Simulation summary

At the DFT-PBEsol level, Ag_1 on Ru(10-10) shows a dTS(ad–Ru), shortest, lowest-barrier hop of 2.52 Å, a transition-state height above the clean surface's topmost atom, for the lowest-barrier hop of 1.77 Å, a Bader charge at the transition state of the lowest-barrier hop of 0.00 e and a magnitude of the Hirshfeld atomic spin population N↑ − N↓ of the adatom at the easiest hop's saddle point of 0.00 μB.